Crystal & Symmetry & Case & Theory & Remark & Surface energy [J/m²] \\
\hline
trigonal Y3PS2 & P-3m1 & (11-20) surface, d_slab = 7.8 Å & PBEsol & - & 1.36 \\
tetragonal TiRu5Si4 & P4/mmm & (110) surface, d_slab = 4.2 Å & MACE-MPA-0 (machine-learned potential) & - & 1.89 \\
rhombohedral Pt2NiCu5 & R3m & (11-20) surface, d_slab = 3.9 Å & PET-OMat-S (machine-learned potential) & - & 1.85 \\
Zr3Ti2Ag & P4/mmm & (101) surface, 11.9 Å film & r2SCAN+SOC & doubtful: it includes the strain energy of another functional's geometry & 1.77 \\
hexagonal Nb2CN & P63/mmc & (11-20) surface, d_slab = 4.7 Å & r2SCAN & - & 2.65 \\
cubic Rb3Bi & - & (110) surface, d_slab = 12.6 Å & PBEsol & - & 0.20 \\
orthorhombic CaMg5Pt6 & Cmmm & (010) surface, d_slab = 12.7 Å & r2SCAN & - & 1.55 \\
monoclinic La3Ni4Ga2 & C2/m & (010) surface, d_slab = 8.4 Å & PBEsol & - & 1.31 \\